Simulation summary

Calculations on CsCl-type thorium monotelluride with r2SCAN+rVV10 yield a magnetic moment of 0.00 μB/atom.

With the study of adsorption in HSE06 (starting from r2SCAN's structures), we obtain for the (100) facet of orthorhombic Ba1 Sc1 Te4 Y1 (space group Pnma) a ΔE_ads(CO) at the HSE06 level of -0.55 eV.

With HSE06 with spin-orbit coupling, we obtain for Ca5Bi2O2 (space group Imma) a computed energy gap of 1.18 eV.

Calculations on the (111) surface of VBr3 (space group Fddd) with RPBE (remark: relaxed again to an a axis 12% longer than its try's) yield a RPBE-calculated hydrogen adsorption energy ΔE_H* of 1.09 eV.

Calculations on MgZnGaS3Cl (space group Pc) with DD-RSH-CAM with spin-orbit coupling yield a computed energy gap of 3.67 eV.

Calculations on the (101̄3) facet of hexagonal Co3 Sc2 Si1 (space group P6₃/mmc) with DFT-r2SCAN yield a surface energy of 2.00 J m⁻².

With DFT-r2SCAN, we obtain for trigonal O9 Ta2 Zn4 (space group P3̄c1) a stabilisation energy of the self-trapped hole relative to the delocalised hole of 0.24 eV and a separation between the STH level and the top of the valence band of 0.94 eV.

Calculations on triclinic Cr1 Ge1 S3 Se1 Tl1 (space group P1̄) with DFT-HSE06 yield a computed smallest direct gap of 1.72 eV and a computed Eg (with SOC) of 1.68 eV.

With DFT-PBEsol, we obtain for NaZr2N3 (space group Immm) a computed energy gap of 0.82 eV.

Calculations on the (0001) facet of trigonal Ba7 F12 I2 (space group P3̄m1) with DFT-r2SCAN yield an IP of 7.16 eV.

With PBEsol, with faces that a learned potential relaxed and DFT didn't, we obtain for tetragonal Ca2 N1 Na1 Te1 (space group P4/mmm) (face: (0 0 1)) a nanoparticle formation energy ΔEf at a size of 5 nm, using slab models relaxed only with a machine-learned interatomic potential of -0.875 eV atom⁻¹.

With DFT-r2SCAN, we obtain for the (010) facet of monoclinic Cu2 Se3 Si1 (space group Cc) a surface energy of 0.54 J m⁻².